Q: What does MS-B86bl give for Sn3AuSb (#14) (remark: doubtful: it includes the strain energy of another functional's geometry)?
A: The formation energy is -0.04 eV per atom.

Task: estimate the r2SCAN result for NiTa5ZrGe2 (#38).
Answer: formation energy -0.33 eV per atom

Q: What does SCAN+rVV10 give for BaGe7As6P6 (P-1) (remark: doubtful: it includes the strain energy of another functional's geometry)?
A: The formation energy is -0.18 eV per atom.

Task: estimate the mBEEF result for Sc6WSb2 (P-62m) (remark: doubtful: it includes the strain energy of another functional's geometry).
Answer: formation energy -0.53 eV per atom

Task: estimate the r2SCAN result for Al2NbSr3O9 (#164).
Answer: formation energy -3.15 eV per atom

Q: What does HSE06 give for InSbTe4 (#12) (remark: doubtful: it includes the strain energy of another functional's geometry)?
A: The formation energy is -0.09 eV per atom.

Task: estimate the PBEsol result for Ga2CuEu (#63).
Answer: formation energy -0.46 eV per atom

Q: What does r2SCAN give for Mg14YSc (P4/mmm)?
A: The formation energy is -0.02 eV per atom.

Task: estimate the PBEsol result for Pb4Cs4I9Br3 (#6).
Answer: formation energy -1.26 eV per atom

Q: What does PBEsol give for Sc3Pt3CuGe2 (P-62m)?
A: The formation energy is -1.00 eV per atom.

Task: estimate the r2SCAN+SOC result for GaIr3Y2 (#194) (remark: doubtful: it includes the strain energy of another functional's geometry).
Answer: formation energy -0.90 eV per atom

Task: estimate the r2SCAN result for Pd5Se2 (C2/c).
Answer: formation energy -0.21 eV per atom

Task: estimate the PET-OMat-S (machine-learned potential) result for Sr4Pd8InGa3 (Fmm2).
Answer: formation energy -0.69 eV per atom

Q: What does HSE06 give for RhRu4Ti5 (#123) (remark: doubtful: it includes the strain energy of another functional's geometry)?
A: The formation energy is -0.99 eV per atom.

Q: What does PBEsol give for TaCo4Al3 (I4/mmm)?
A: The formation energy is -0.54 eV per atom.

Task: estimate the PBEsol result for Be2GeSiAs2P2 (#1).
Answer: formation energy -0.26 eV per atom

Task: estimate the LDA result for WMoTe4 (#31) (remark: doubtful: it includes the strain energy of another functional's geometry).
Answer: formation energy -0.18 eV per atom

Task: estimate the r2SCAN+rVV10 result for HfCu2Se2Te (#12) (remark: doubtful: it includes the strain energy of another functional's geometry).
Answer: formation energy -0.74 eV per atom

Task: estimate the r2SCAN result for Ir5WV4 (#123).
Answer: formation energy -0.50 eV per atom

Task: estimate the r2SCAN+D4+SOC result for a 2D form of Sb2SeTe2 (#2) (thickness 1 layer) (remark: doubtful: it includes the strain energy of another functional's geometry).
Answer: formation energy -0.11 eV per atom

Q: What does HSE06 give for Cu2NiCo (#187) (remark: doubtful: it includes the strain energy of another functional's geometry)?
A: The formation energy is 0.07 eV per atom.

Task: estimate the r2SCAN result for Ga2Mn2Sc2C (#12).
Answer: formation energy -0.42 eV per atom

Task: estimate the r2SCAN result for InBi2SbTe6 (#44) (remark: doubtful: it includes the strain energy of another functional's geometry).
Answer: formation energy -0.07 eV per atom

Task: estimate the PET-OMat-S+D3(BJ) (machine-learned potential) result for Ga2SiTe (#122).
Answer: formation energy -0.11 eV per atom

Task: estimate the SevenNet-0 (machine-learned potential) result for SnSi2Ge3 (#12).
Answer: formation energy 0.06 eV per atom

Task: estimate the MS0 result for Mg2Hg3CdO6 (#1) (remark: doubtful: it includes the strain energy of another functional's geometry).
Answer: formation energy -1.22 eV per atom

Q: What does PET-OMat-S (machine-learned potential) give for HfUCsTe5 (#51)?
A: The formation energy is -0.84 eV per atom.

Task: estimate the AM05 result for PtPdGe2S8 (#12) (remark: doubtful: it includes the strain energy of another functional's geometry).
Answer: formation energy -0.29 eV per atom

Task: estimate the vdW-DF2 result for Co2MnFe6 (#148) (remark: doubtful: it includes the strain energy of another functional's geometry).
Answer: formation energy 0.11 eV per atom

Q: What does GAM give for a 2D form of Ge3S2I2 (#12) (thickness 1 layer) (remark: doubtful: it includes the strain energy of another functional's geometry)?
A: The formation energy is -0.21 eV per atom.

Q: What does PBEsol give for Sr2BaTeS2 (#9)?
A: The formation energy is -1.99 eV per atom.

Q: What does BEEF-vdW give for CoRuTa (#194) (remark: doubtful: it includes the strain energy of another functional's geometry)?
A: The formation energy is -0.26 eV per atom.